Calculated properties

Formula & Symmetry & System & Method & Remark & Isotropic ⁵⁷Fe hyperfine coupling a [MHz] & Axial ⁵⁷Fe hyperfine coupling b (A∥ = a + 2b) [MHz] \\
\hline
elemental silicon & - & Fe$_\text{i}$, charge +1, spin 3/2, about C3v symmetry, nucleus: Fe with 10 Si at 2.42 to 2.80 Å, part of the defect and with the most spin & HSE06 & transition-metal guests' couplings missed their lab check; the orbital term is left out, and may be large & -14.5 & 2.27 \\
monoclinic HfO2 & P21/c & Fe on Hf's site, charge +2, spin 3, about C1 symmetry, nucleus: Fe with 6 O at 1.80 to 2.21 Å, part of the defect and with the most spin & PBEsol on HSE06 geometries & transition-metal guests' couplings missed their lab check; a lower, rearranged state exists; not a gapped ground state in this method; the orbital term is left out, and may be large & -7.90 & 2.51 \\